{"compound": "HgCd3S2Se2", "space_group": "R3m", "method": "DFT-r2SCAN", "theoretical band-gap energy [eV]": 0.00}
{"compound": "ScGaAlN3", "space_group": "I4mm", "system": "at 5 GPa", "method": "rSCAN", "theoretical band-gap energy [eV]": 1.19}
{"compound": "HgAlGaSe2", "space_group": "C2/m", "method": "GW (G₀W₀@PBEsol)", "theoretical band-gap energy [eV]": 1.87}
{"compound": "Y2GeS", "space_group": "R-3m", "method": "HISS", "theoretical band-gap energy [eV]": 0.00}
{"compound": "η-trimanganese dinitride", "method": "DFT-r2SCAN", "theoretical band-gap energy [eV]": 0.00}
{"compound": "AlB5N6", "space_group": "P3m1", "method": "DFT-HSE06", "theoretical band-gap energy [eV]": 4.87}
{"compound": "lithium lead iodide (Li2PbI4)", "space_group": "C2/m", "method": "rev-vdW-DF2", "theoretical band-gap energy [eV]": 2.56}
{"compound": "Pb4S3Te", "space_group": "R3m", "method": "DFT-HSE06", "theoretical band-gap energy [eV]": 1.60}
{"compound": "intermetallic SrPtGa2", "space_group": "R-3m", "method": "HISS", "theoretical band-gap energy [eV]": 0.00}
{"compound": "YCuOS", "space_group": "P4/nmm", "system": "on the lattice of YCuOSe", "method": "CAM-B3LYP", "theoretical band-gap energy [eV]": 5.50}
{"compound": "Sr4As", "space_group": "Pm-3m", "method": "HISS+SOC", "theoretical band-gap energy [eV]": 0.00}
{"compound": "intermetallic CoIr5", "space_group": "P4/mmm", "method": "r²SCAN+rVV10", "theoretical band-gap energy [eV]": 0.00}
{"compound": "MoSbBi", "space_group": "I4/mmm", "system": "at 1 gigapascals", "method": "HSE06+D3(BJ)", "theoretical band-gap energy [eV]": 0.00}
{"compound": "wurtzite cadmium(II) selenide", "space_group": "P63mc", "system": "+2% strain along [1-100], no Poisson relaxation", "expt.": "unstrained CdSe (wurtzite, P63mc): band gap 1.73 eV", "method": "M05-2X", "theoretical band-gap energy [eV]": 3.76}
{"compound": "ZnMoF6", "space_group": "R-3", "method": "HISS", "theoretical band-gap energy [eV]": 3.51}
{"compound": "BaGe2F6", "space_group": "Immm", "method": "DD-r²SCANH", "theoretical band-gap energy [eV]": 6.41}